Calculated properties

Q: What does HSE06 on r²SCAN geometries give for a Zn atom (bonded to 4 O; 3.83 Å from the defect) at interstitial H (charge +1; as a hydroxyl; nearest metals Zn at 2.3 Å, Zn at 2.3 Å, Zn at 2.6 Å, Zn at 2.6 Å and Zn at 2.7 Å) in In-Zn-O in the amorphous phase (In:Zn at. ratio 1:5) (remark: such values missed their lab check; a learned potential made the glass)?
A: The ⁶⁷Zn NQCC (C_Q) is 6.0 MHz.

Task: estimate the r2SCAN result for a Zn atom (bonded to 4 O; 2.87 Å from the defect) at interstitial H (charge +1; as a hydroxyl; nearest metals Ga at 2.4 Å, Zn at 2.4 Å, Zn at 2.5 Å, Zn at 2.9 Å and Zn at 3.0 Å) in amorphous Ga-Zn oxide (Ga:Zn = 1:2) (remark: such values missed their lab check; a learned potential made the glass; includes a lasting rearrangement of the glass).
Answer: ⁶⁷Zn NQCC (C_Q) 16.7 MHz and η$_Q$ 0.76

Q: What does HSE06 on r²SCAN geometries give for a Zn atom (bonded to 3 O; 3.03 Å from the defect) at an O vacancy holding two H (charge +2; as one H on metal and a hydroxyl; the missing O was bonded to 2 Ga and 1 Zn; nearest metals Ga at 1.8 Å, Ga at 1.9 Å, Zn at 2.6 Å, Zn at 3.2 Å and Ga at 3.4 Å) in amorphous multicomponent oxide with In, Ga and Zn cations in a mole ratio of 1:3:6 (remark: such values missed their lab check; a learned potential made the glass)?
A: The ⁶⁷Zn NQCC (C_Q) is 53.8 MHz.

Q: What does LAK on r²SCAN geometries give for a Zn atom (bonded to 5 O at 1.98 to 2.19 Å) in In-Zn-O in the amorphous phase (In:Zn at. ratio 1:2) (no defects, quench #3) (remark: such values missed their lab check; a learned potential made the glass)?
A: The ⁶⁷Zn NQCC (C_Q) is -7.1 MHz.

Q: What does LAK on r²SCAN geometries give for a Zn atom (bonded to 4 O and 1 H; to 5 O without the defect; 2.13 Å from the defect) at an O vacancy holding two H (charge 0; as two H on metals; the missing O was bonded to 1 In and 3 Zn; nearest metals In at 2.0 Å, Zn at 2.1 Å, Zn at 2.1 Å, Zn at 2.3 Å and In at 3.3 Å) in In-Zn-O in the amorphous phase (In:Zn at. ratio 1:3) (remark: such values missed their lab check; a learned potential made the glass)?
A: The ⁶⁷Zn NQCC (C_Q) is -19.5 MHz.

Q: What does HSE06 on r²SCAN geometries give for a Zn atom (bonded to 4 O; 2.56 Å from the defect) at interstitial H (charge -1; as a hydroxyl; nearest metals Zn at 2.4 Å, Zn at 2.6 Å, Zn at 2.7 Å, Zn at 2.7 Å and Zn at 2.7 Å) in amorphous Ga-Zn oxide (Ga:Zn = 1:5) (remark: such values missed their lab check; a learned potential made the glass; metals trap two of the electrons, and in HSE06 such forms are almost never as stable as charge +1; includes a lasting rearrangement of the glass)?
A: The ⁶⁷Zn NQCC (C_Q) is 22.6 MHz.

Q: What does r2SCAN give for a Zn atom (bonded to 4 O; 3.47 Å from the defect) at interstitial H (charge +1; as a hydroxyl; nearest metals Ga at 2.4 Å, Ga at 2.5 Å, Zn at 2.5 Å, Ga at 2.6 Å and Ga at 3.4 Å) in Ga-Zn-O in the amorphous phase (Ga:Zn at. ratio 2:1) (remark: such values missed their lab check; a learned potential made the glass; includes a lasting rearrangement of the glass; the sign means little, as η is near 1)?
A: The ⁶⁷Zn NQCC (C_Q) is -25.6 MHz and the η$_Q$ is 0.92.

Task: estimate the LAK on r²SCAN geometries result for a Zn atom (with a share of the trapped electrons; neighbours O at 2.00, 2.06 and 2.16 Å; nearest metal Ga at 2.45 Å; 2.4 Å from the defect) at an O vacancy holding one H (charge -1; as H on metal; the missing O was bonded to 2 In and 2 Zn; nearest metals In at 2.2 Å, In at 2.3 Å, Zn at 2.4 Å, Ga at 2.9 Å and Zn at 3.0 Å) in amorphous multicomponent oxide with In, Ga and Zn cations in a mole ratio of 2:1:3 (remark: such values missed their lab check; a learned potential made the glass; it may ionize in a larger cell; metals trap two of the electrons, and in HSE06 such forms are almost never as stable as charge +1).
Answer: ⁶⁷Zn NQCC (C_Q) -19.9 MHz and η$_Q$ 0.58

Q: What does HSE06 on r²SCAN geometries give for a Zn atom (bonded to 4 O; 3.03 Å from the defect) at an O vacancy holding one H (charge -1; as H on metal; the missing O was bonded to 2 In, 1 Ga and 1 Zn; nearest metals Ga at 1.6 Å, In at 2.1 Å, In at 2.2 Å, Zn at 2.9 Å and Zn at 3.0 Å) in amorphous In-Ga-Zn oxide (In:Ga:Zn = 3:2:1) (remark: such values missed their lab check; a learned potential made the glass; it may ionize in a larger cell; metals trap two of the electrons, and in HSE06 such forms are almost never as stable as charge +1)?
A: The ⁶⁷Zn NQCC (C_Q) is 30.3 MHz.

Task: estimate the HSE06 on r²SCAN geometries result for a Zn atom (neighbours O at 1.87, 1.95, 1.97 and 2.45 Å; nearest metal Zn at 2.74 Å; 2.5 Å from the defect) at an O vacancy (charge +2; the missing O was bonded to 4 Zn; nearest metals Zn at 2.3 Å, Zn at 2.5 Å, Zn at 2.7 Å, Zn at 2.7 Å and Ga at 3.3 Å) in Ga-Zn-O in the amorphous phase (Ga:Zn at. ratio 1:1) (remark: such values missed their lab check; a learned potential made the glass).
Answer: ⁶⁷Zn NQCC (C_Q) 46.3 MHz and η$_Q$ 0.58

Task: estimate the LAK on r²SCAN geometries result for a Zn atom (bonded to 4 O at 1.91 to 2.08 Å) in amorphous multicomponent oxide with In, Ga and Zn cations in a mole ratio of 4:1:1 (no defects, quench #5) (remark: such values missed their lab check; a learned potential made the glass).
Answer: ⁶⁷Zn NQCC (C_Q) 23.7 MHz

Q: What does r2SCAN give for a Zn atom (bonded to 4 O; 3.74 Å from the defect) at interstitial H (charge -1; as a hydroxyl; nearest metals Ga at 2.3 Å, Ga at 2.4 Å, Ga at 2.6 Å, Zn at 2.7 Å and Ga at 3.1 Å) in Ga-Zn-O in the amorphous phase (Ga:Zn at. ratio 5:1) (remark: such values missed their lab check; a learned potential made the glass; metals trap two of the electrons)?
A: The ⁶⁷Zn NQCC (C_Q) is 35.4 MHz and the η$_Q$ is 0.54.